DFT results

With PBEsol ΔSCF on r²SCAN geometries, we obtain for an Al atom (bonded to 4 O at 1.78 to 1.90 Å and 1 Mo at 3.14 Å; 2.2 Å from the defect's centre; 2.4 Å into the amorphous Al2O3 from the electrode's outer plane) at an O vacancy (1.2 Å outside the electrode's outer plane) in a stack of amorphous Al₂O₃ capacitor with Mo(110) electrodes and 6.2 excess O atoms per nm² (remark: atoms' shifts narrowly missed their lab check; one small model of the interface; the stack has a lower, rebuilt form; the oxide's binding energies are probably too high) a Fermi-level-referenced Al 2p binding energy (calibrated with one measured line) of 74.33 eV.

Calculations on an Al atom (bonded to 1 O at 1.84 Å and 8 Ti at 2.67 to 3.21 Å; bonded to the added O; 4.1 Å into the electrode from the electrode's outer plane) at interstitial O (4.0 Å into the electrode from the electrode's outer plane) in a stack of Ti₃AlC(001)/amorphous HfO₂/Ti₃AlC(001) with PBEsol ΔSCF on r²SCAN geometries (remark: atoms' shifts narrowly missed their lab check; one small model of the interface; the stack's own moments are left out) yield a Fermi-level-referenced Al 2p binding energy (calibrated with one measured line) of 72.89 eV.